Simulation summary

Calculations on triclinic BaGa2(P2O7)2 (P-1) with r2SCAN yield a r2SCAN gap without the coupling of 5.77 eV.

Calculations on monoclinic K2SnF8 (C2/m) with r2SCAN yield a r2SCAN gap without the coupling of 4.02 eV.

With r2SCAN, we obtain for NaPbBiS3 (P21/m) a r2SCAN gap without the coupling of 1.39 eV.

Calculations on trigonal CsPbScF6 (P312) with r2SCAN yield a r2SCAN gap without the coupling of 5.26 eV.